The reaction O-H* + LaCp3 → O-La(C5H5)2* + CpH (LaCp3 = tris(cyclopentadienyl)lanthanum) on amorphous HfO2 with 6.7 OH/nm² (supercell area of 1.19 nm²) was studied in ωB97M-V//r2SCAN+rVV10 (remark: not checked against measurements; one patch of a glass that a learned potential made), where its reaction energy to the adsorbed products, relative to the separated reactants equals -1.94 eV, its energy of the separated products relative to the separated reactants equals -1.38 eV and its reaction energy for desorption of the gaseous product equals 0.56 eV.